Simulation summary

DFT-r2SCAN gives MgGaAlSeSTe<sub>2</sub> (space group #1) ((010)-plane biaxial strain: +1%) a strain normal to the (010) plane of -0.899 %.

DFT-r2SCAN gives CdHgS2 (space group C2) (+2.4% biaxial strain in the (010) plane) a strain normal to the (010) plane of -1.743 %.

DFT-r2SCAN gives Te2SeSO8 (space group Cm, monoclinic) (+3% biaxial strain in the (010) plane) a strain normal to the (010) plane of -0.245 %.

DFT-r2SCAN predicts that PbCO<sub>2</sub>Cl (space group #12) ((010)-plane biaxial strain: +2%) has a strain normal to the (010) plane of -0.765 %.

DFT-PBEsol predicts that MnHgCl<sub>2</sub> (manganese mercury chloride) (space group #12) ((010)-plane biaxial strain: +2.4%) has a strain normal to the (010) plane of -0.701 %.